Calculated properties

Within GGA-PBEsol, the orthorhombic Sn₃Nb₂ (001) surface in Cmce, #64 (14.2 Å thick film) is found to have an electronic density of states near the Fermi level (within about 0.2 eV) of 0.650 states/eV per atom.
Within r²SCAN, the (10-11) surface of Li2ZrF6 in P-31m (9.5 Å film) is found to have a calculated E_g (direct) of 6.939 eV.
Within SG4, the (100) surface of Hg3STe2 in Cmc21 (13.4 Å film) is found to have a calculated E_g (direct) of 0.524 eV.
the rhombohedral TiTaSi₂ (112̄0) surface in R3̄m, #166 (7.1 Å thick film) was studied in r²SCAN, where its vacuum work function equals 4.58 eV.
Within r²SCAN, ScMg2Cu2 in P-1 (remark: doubtful: the cells may differ in a second way, such as a distortion that only some of them made, so their differences needn't come from the stated change) is found to have an electronic density of states near the Fermi level (within about 0.4 eV) of 0.508 states/eV per atom.
orthorhombic Cd₃PbSSe₃ in Pmm2, #25 was studied in AM05, where its calculated bandgap equals 0.92 eV.
Within RPA@r2SCAN, orthorhombic Ni₃CuRu₂W₂ in Fmmm, #69 is found to have a mixing energy relative to WRuNi₂ and WRuCu₂ in the P4/mmm structure of 11.64 meV atom⁻¹.
the monoclinic Sn₂In₂Ag₃ (110) surface in C2/m, #12 (9.0 Å thick film) was studied in PET-MAD-S 1.6 (machine-learned potential), where its surface formation energy equals 0.50 J/m2.
The Ti_{V} defect in rhombohedral Sr₃V₂O₈ (strontium orthovanadate) in R3̄m, #166 (on 1 of 4 sublattice sites) was studied in GGA-PBEsol, where its energy of substitution equals 1.61 eV.
monoclinic Pt₃Hf₂Mg₂ in Cm, #8 was studied in TASK, where its electronic density of states near the Fermi level (within about 0.4 eV) equals 0.214 states/eV per atom.
Within BLYP, the cubic Pt₁₂W (001) surface in Im3̄, #204 (7.4 Å thick film) is found to have a vacuum work function of 5.25 eV.
trigonal Bi₂CaO₆ in P3̄1m, #162 was studied in r²SCAN, where its lattice parameter along the a axis equals 5.533 Å and its unit cell dimension c equals 5.001 Å.
The Al_{Si} defect in tetragonal GaIr₂Sr₂Si in P4mm, #99 (on 1 of 4 sublattice sites) was studied in r2SCAN+D3(BJ), where its electronic density of states near the Fermi level (within about 0.4 eV) equals 0.408 states/eV per atom.
Within MS1, orthorhombic MgCaSe₂ in Amm2, #38 is found to have an electron band mass of 0.28 mₑ.
Within r²SCAN, the Na_{Ca}× defect in orthorhombic CaNaClBr₂ in Cmcm, #63 (30 atoms/cell) is found to have a cell spin magnetic moment of 1 μ_B and a largest atomic spin magnetic moment of 0.136 μ_B.
Within rVV10, a nanosheet of monoclinic SiSSe in P2₁/c, #14 (number of layers: 3) is found to have an EA of 3.59 eV.
Within LDA, the orthorhombic AuScBaTe₃ (110) surface in Cmcm, #63 (4.2 Å thick film) (remark: doubtful: the cells may differ in a second way, such as a distortion that only some of them made, so their differences needn't come from the stated change) is found to have an ionization energy of 4.64 eV.
Within WC, the (010) surface of C54 TiGe2 in Fddd (10.7 Å film) is found to have a calculated bandgap of 0.00 eV. Experimentally, bulk TiGe2 (Fddd) has a band gap of 0 eV (metallic, no gap).
The Nb_{Sn} defect in monoclinic SnSr₂F₈ in C2/m, #12 (on 1 of 4 sublattice sites) was studied in SOGGA11 (remark: doubtful: it includes the strain energy of another functional's geometry), where its energy of substitution equals -2.20 eV.
Within LDA, the Cd_{Ga} defect (site 1 of 4) in triclinic Ga₄InBP₆ in P1, #1 (on 1 of 8 sublattice sites) (remark: doubtful: it includes the strain energy of another functional's geometry) is found to have an energy of substitution of 1.10 eV.
Within WC, the rhombohedral PtZnLa₂O₆ (112̄0) surface in R3̄, #148 (11.4 Å thick film) is found to have a calculated E_g (direct) of 0.729 eV.
Within LDA, the Ga_{Au} defect in cubic AuNi₃O in Pm3̄m, #221 (on 1 of 7 sublattice sites) is found to have an electronic density of states near the Fermi level (within about 0.4 eV) of 1.241 states/eV per atom.
The (100) surface of CaCu9Cd2 in P4/mbm (4.1 Å film) was studied in r2SCAN+SOC (remark: doubtful: it includes the strain energy of another functional's geometry), where its surface formation energy equals 1.40 J/m2.
The P_{Sn} defect (site 1 of 4) in trigonal Si₃GeSn₂ in P3m1, #156 (on 1 of 12 sublattice sites) was studied in r²SCAN, where its lattice parameter along the a axis equals 4.092 Å, its unit cell dimension c equals 20.45 Å, its mean dopant–neighbour distance over the 4 closest atoms equals 2.515 Å and its volume change per atom equals -1.450 %.
Rh2CoAl4 in P4/mmm was studied in LDA, where its electronic density of states near the Fermi level (within about 0.4 eV) equals 0.475 states/eV per atom.
the monoclinic Mo₂P₃As (010) surface in Cm, #8 (4.7 Å thick film) was studied in HSE06, where its electronic density of states near the Fermi level (within about 0.2 eV) equals 0.450 states/eV per atom.
monoclinic MnZnSnCuSe₄ in C2, #5 was studied in GGA-PBEsol, where its magnetic moment equals 0.53 μ_B/atom.
Within LDA, a neutral Ga-on-Al antisite (next to 4 Al and 8 Cu) in Cu7GaAl4 in P-1 (24-atom cell, from the pure elements) (remark: doubtful: it includes the strain energy of another functional's geometry) is found to have a ΔE_f of 0.28 eV.
The Siᵢ× defect in tetragonal SnSi₉ in I4̄, #82 (30-atom supercell, Sn-rich conditions) was studied in MS1 (remark: doubtful: it includes the strain energy of another functional's geometry), where its ΔE_f equals 4.65 eV.
Within MS0, orthorhombic RuTi₂ in Fmmm, #69 is found to have an electronic density of states near the Fermi level (within about 0.4 eV) of 0.998 states/eV per atom.
Within HSE06, the (101) surface of MnPt4Ni5 in P4/m (9.2 Å film) (remark: doubtful: the result may have an error that comes from the set-up or the analysis) is found to have a largest atomic spin magnetic moment of 4.217 μ_B.
A film, in (112̄0) orientation, of Al₃GaP₃As (approximately 10 Å thick, indexed in the ordered unit cell, with N on the outermost As sites) was studied in HSE06, where its calculated E_g (direct) equals 2.732 eV.